Computed values

- tetragonal Pt2IrRh5 (space group I4/mmm): r2SCAN electrons per atom (filled shells, Rh 4d) 8.1, band centre from the Fermi level (filled shells, Rh 4d) -3.13 eV, electrons per atom (filled shells, Ir 5d) 7.7, band centre from the Fermi level (filled shells, Ir 5d) -3.78 eV, electrons per atom (filled shells, Pt 5d) 8.9, band centre from the Fermi level (filled shells, Pt 5d) -3.76 eV
- monoclinic Mn5KBr12 (space group C2/m): r2SCAN+U+rVV10 calculated whole band gap of the insulating spin 4.15 eV
- Y4CuIn (space group C2/c): r2SCAN electrons per atom (filled shells, Y 4d) 2.0, band centre from the Fermi level (filled shells, Y 4d) -1.35 eV, electrons per atom (filled shells, Cu 3d) 9.6, band centre from the Fermi level (filled shells, Cu 3d) -3.46 eV, electrons per atom (filled shells, In 5s) 1.2, band centre from the Fermi level (filled shells, In 5s) -5.72 eV
- monoclinic NpYLi2S4 (space group P2/m): r2SCAN sizes of spin moments (with spin-orbit coupling, Np) 3.46 μB
- rhombohedral V2EuSr2O8 (space group R-3m): r2SCAN distance to the next valence band of its spin 0.00 eV
- orthorhombic Al2Ru3Mn (space group Cmmm): r2SCAN interband ε2 (3 eV) 20, interband ε2 (5 eV) 8.0
- hexagonal Zn3Ni2Hf3 (space group P-62m): r2SCAN bulk modulus 134 GPa
- Ni3Cu (space group Cmmm): r2SCAN field gradient Vzz (Cu) 0.42 ×10²¹ V/m², field gradient's asymmetry (Cu) 0.99, quadrupole coupling size (Cu) 2.26 MHz, highest NQR line (Cu) 1.30 MHz
- SrAuGa (space group P-6m2): r2SCAN bulk modulus 54 GPa
- Ba2PtH6 (space group Cmce): r2SCAN shifted to the HSE06 gap calculated onset above band gap 0.03 eV, onset of direct absorption at 10 per μm 2.80 eV, direct absorption at 589 nm 0.00 per μm, efficiency of an ideal solar cell 0.5 μm thick by direct absorption 8.2 %
- LiGa4AlTe8 (space group P-42m): r2SCAN+rVV10 mean Bader charge (Li) 0.87 e, mean Bader charge (Ga) 0.70 e, mean Bader charge (Al) 1.96 e, mean Bader charge (Te) -0.70 e
- Bi3InO7 (space group C2221): GW (G0W0@HSE06) calculated band gap 0.52 eV
- cubic GdLiCs2I6 (space group Fm-3m): r2SCAN+rVV10 mean Bader charge (Cs) 0.86 e, mean Bader charge (Li) 0.91 e, mean Bader charge (Gd) 1.87 e, mean Bader charge (I) -0.75 e
- Rb2W2O7 (space group Pbam): r2SCAN formation energy -2.38 eV/atom
- tetragonal Ga3Ag5Ba2 (space group P-4m2): r2SCAN mean Bader basin volume (Ba) 26.9 Å³, mean Bader basin volume (Ag) 23.7 Å³, mean Bader basin volume (Ga) 21.5 Å³
- W3MnIr4 (space group I4/mmm): r2SCAN mean Bader charge (W) 0.95 e, mean Bader charge (Mn) 0.74 e, mean Bader charge (Ir) -0.90 e
- rhombohedral PuSrBr4 (space group R-3m): r2SCAN+rVV10 nearest neighbours (Pu–Br) 3.14 Å, nearest neighbours (Sr–Br) 3.16 Å
- Rh2MnIn (space group P4/mmm): r2SCAN reflectance (450 nm) 46 %, reflectance (550 nm) 48 %, reflectance (633 nm) 50 %, reflectance (650 nm) 51 %
- CuFeAsO6 (space group C2/c): r2SCAN+U elastic constant (C11) 295 GPa, elastic constant (C12) 134 GPa, elastic constant (C13) 75.4 GPa, elastic constant (C22) 362 GPa, elastic constant (C23) 85.4 GPa, elastic constant (C33) 213 GPa
- tetragonal BiGa2Pt2 (space group I4/mmm): r2SCAN shear modulus 35.1 GPa, Young's modulus 96.1 GPa, Poisson ratio 0.37, density 13.2 g/cm³, hydrostatic bulk modulus 121 GPa, universal anisotropy index 0.89
- ScNi2Si2 (space group I4/mmm): r2SCAN wavelength (dip in reflectance) 470 nm, reflectance (dip in reflectance) 39 %
- hexagonal Mo3WTe4S4 (space group P-6m2): HSE06 calculated band gap 0.00 eV
- orthorhombic Ti2Ba2O5 (space group Pmmm): r2SCAN+U interband ε2 (3 eV) 0.58, interband ε2 (5 eV) 5.0
- monoclinic CuAgSe (space group Cm): r2SCAN+rVV10 bulk modulus 44 GPa
- rhombohedral RuY7I12 (space group R-3): r2SCAN+rVV10 nearest neighbours (Y–Ru) 2.67 Å, nearest neighbours (Y–I) 3.03 Å
- tetragonal CoScC2 (space group P4/nmm): r2SCAN width of hyperbolic range 0.00 eV, mean interband ε2 from 800 to 2500 nm 34
- Hf2NiSi2 (space group P4/mbm): r2SCAN quadrupole coupling size (Ni) 10.7 MHz, highest NQR line (Ni) 5.33 MHz, field gradient Vzz (Si) -1.94 ×10²¹ V/m², field gradient's asymmetry (Si) 0.36
- cubic PtPdTi6 (space group Pm-3): r2SCAN volume 16.0 Å³/atom
- VFeNi14 (space group P4/mmm): r2SCAN magnetisation 0.74 T, spin polarisation at Fermi level -69 %
- KPbVCl6 (space group P312): r2SCAN+U+rVV10 magnetic moment 0.22 μB/atom
- CrTi5N6 (space group C2/m): r2SCAN log moment slope with log volume 0.67, hydrostatic bulk modulus 289 GPa
- RhAuBi6 (space group R-3): r2SCAN+rVV10 states at Fermi level with spin-orbit coupling 0.46 per eV per atom